DFT results

formula & space group & method & result & experimental value \\
\hline
luzonite-type Ga3InAs4 & - & hybrid DFT (HSE06) & calculated band gap 1.0 eV & In0.25Ga0.75As (alloy, F-43m): band gap 1.18 eV (film, strained on GaAs, optical measurement) \\
Pd2SiSe4 & I4_1/amd, tetragonal & r2SCAN+rVV10 & net magnetic moment μ 0.0 μ_B/atom & - \\